Calculated properties

## adsorption layer of OH on the (021) facet of TiSi2 (C49 phase, silicon termination, cell edges a < c < b), slab cell with a surface area of 1.36 nm²
r²SCAN+rVV10//rev-vdW-DF2 results
remark: not checked against measurements; the surface itself rearranges; may be far too high, as forms that rebuild the surface were set aside
mean reaction energy per adsorbate for forming the adlayer from H2O(g) and H2(g), at 13.3 nm⁻²: -1.21 eV

## first intermediate in the aqueous cleavage of the Hf-O bond of Hf(OH)3-OTi(OH)3 (a cluster model of doped or mixed HfO2) by HF, 3 further explicit waters, etchant at 1 mol/L, a path on which the metal first binds the new group; at this point: with the bond whole and a new group other than water on the metal
ωB97M-V/SMD//B3LYP-D4 results
Hf–O(leaving group) Wiberg bond index: 0.61
IAO charge on the central Hf atom: 1.75 e
IAO atomic charge on the departing O atom: -0.77 e
WBI(Hf–F, new bond): 0.68